Calculated properties

crystal	symmetry	system	theory	ionization potential [eV]
ordered HfS₁.₅Se₀.₅	P2₁/m	sheet, 1 layer	rVV10	6.15